First-principles data

Compound; Space group; System; Functional; Remark; Result
Be₂SeS; I-42d; Be vacancy; r2SCAN with HSE06 band edges; further charges may be stable; "ZPL (e⁻ capture at q = -1) 1.92 eV; lattice relaxation energy for electron capture by the -1 charge state 0.32 eV; mean energy of the phonons coupled to electron capture by a center of charge -1 59 meV; lower limit of the Huang-Rhys parameter for electron capture at q = -1 5.4; classical energy barrier to non-radiative electron capture by the defect in charge state -1 2.01 eV; PL peak position for radiative electron capture by the -1 charge state 1.60 eV"
thortveitite-type Sc₂Si₂O₇; -; Sc antisite on the Si site; r2SCAN with HSE06 band edges; -; "ZPL (e⁻ capture at q = 0) 5.12 eV; lattice relaxation energy for electron capture by the 0 charge state 0.97 eV; mean energy of the phonons coupled to electron capture by a center of charge 0 71 meV; lower limit of the Huang-Rhys parameter for electron capture at q = 0 13.7; classical energy barrier to non-radiative electron capture by the defect in charge state 0 4.44 eV; PL peak position for radiative electron capture by the 0 charge state 4.15 eV"